Calculated properties

When NdPdSb2 (P4/nmm) is calculated with r²SCAN, the nearest-neighbour bond length d(Pd–Sb) is 2.69 angstrom, the smallest antimony–antimony separation d_min is 3.17 angstrom and the nearest-neighbour bond length d(Nd–Sb) is 3.32 angstrom.

We ran r²SCAN on iron platinum (FePt) (C2/m) and found that its nearest-neighbour bond length d(Fe–Pt) is 2.59 angstrom.

When Ag7PaSe6 (R3) is calculated with r²SCAN, the nearest-neighbour bond length d(Ag–Se) is 2.58 angstrom and the nearest-neighbour bond length d(Pa–Se) is 2.81 angstrom.

We ran r²SCAN on MoMn2SnN (P4/mmm) and found that its nearest-neighbour bond length d(Mn–N) is 2.04 angstrom, its nearest-neighbour bond length d(Mo–N) is 2.07 angstrom and its nearest-neighbour bond length d(Mo–Sn) is 2.88 angstrom.

We ran r²SCAN on Mg4Pt15In (P4/mmm) and found that its nearest-neighbour bond length d(Mg–Pt) is 2.77 angstrom, its smallest platinum–platinum separation d_min is 2.77 angstrom and its nearest-neighbour bond length d(Pt–In) is 2.79 angstrom.

When Pb2CdUS6 (R3) is calculated with r2SCAN+rVV10, the nearest-neighbour bond length d(U–S) is 2.53 angstrom, the nearest-neighbour bond length d(Cd–S) is 2.62 angstrom and the nearest-neighbour bond length d(Pb–S) is 2.92 angstrom.

When Cs3AlAs2 (P2_1/c) is calculated with r2SCAN+rVV10, the nearest-neighbour bond length d(Al–As) is 2.33 angstrom, the nearest-neighbour bond length d(Cs–As) is 3.55 angstrom and the nearest-neighbour bond length d(Cs–Al) is 3.62 angstrom.

When copper indium selenide (CuInSe2) (P3m1) is calculated with r2SCAN+rVV10, the nearest-neighbour bond length d(Cu–Se) is 2.40 angstrom and the nearest-neighbour bond length d(In–Se) is 2.53 angstrom.